Cs₂ZrB₂O₆ [R3̄m] / r2SCAN+rVV10 shifted to the HSE06 gap / refractive index at 589 nm (E ⊥ c): 1.82 / refractive index along the c axis at 589 nm: 1.73
AmRb₄F₁₀ [C2/m] / r2SCAN shifted to the HSE06 gap / refractive index n at 8° from [100] (λ = 589 nm): 1.56 / refractive index (589 nm, nearly ⊥ ab plane): 1.57 / index of refraction for b-polarized light (589 nm): 1.65
NbAsO₄ [Pna2₁] / r2SCAN shifted to the HSE06 gap / real part of the refractive index for E ∥ a at 589 nm: 2.33 / index of refraction for b-polarized light (589 nm): 2.28 / refractive index along the c axis at 589 nm: 2.22
anti-Ruddlesden-Popper Sr4P2O [I4/mmm] / r2SCAN+rVV10 shifted to the HSE06 gap / refractive index at 589 nm (E ⊥ c): 3.01 / refractive index along the c axis at 589 nm: 2.71
V₃Pb₅O₁₂F [P6₃/m] / r2SCAN shifted to the HSE06 gap / refractive index at 589 nm (E ⊥ c): 2.26 / refractive index along the c axis at 589 nm: 2.24
Na2InGaBr4 [P2/m] / r2SCAN+rVV10 shifted to the HSE06 gap / real part of the refractive index for E ∥ a at 589 nm: 2.12 / index of refraction for b-polarized light (589 nm): 2.13 / index of refraction at 589 nm for light polarized perpendicular to the ab-plane: 2.20
AgKClF [P6₃mc] / r2SCAN+rVV10 shifted to the HSE06 gap / refractive index at 589 nm (E ⊥ c): 1.74 / refractive index along the c axis at 589 nm: 1.63
NaLiIrF6 [P-31c] / r2SCAN shifted to the HSE06 gap / refractive index at 589 nm (E ⊥ c): 1.65 / refractive index along the c axis at 589 nm: 1.61
Pu₂Fr₃Cl₈ [P1̄] / r2SCAN+rVV10 shifted to the HSE06 gap / refractive index n at 32° from [100] (λ = 589 nm): 1.69 / index of refraction at 589 nm for light polarized almost perpendicular to the ac-plane: 1.83 / n (λ = 589 nm, E at 32° to c): 1.88
Cs₃B₁₂H₁₂I [R3̄m] / r2SCAN shifted to the HSE06 gap / refractive index at 589 nm (E ⊥ c): 1.80 / refractive index along the c axis at 589 nm: 1.79
ReYbO₃ [Pnma] / r2SCAN shifted to the HSE06 gap / real part of the refractive index for E ∥ a at 589 nm: 1.83 / index of refraction for b-polarized light (589 nm): 1.59 / refractive index along the c axis at 589 nm: 1.46
NaAu(CN3S2)2·3H2O [P-1] / r2SCAN+rVV10 shifted to the HSE06 gap / refractive index n at 3° from [100] (λ = 589 nm): 1.85 / n (λ = 589 nm, E at 6° to c): 2.14 / n (λ = 589 nm, E ⊥ ac): 2.26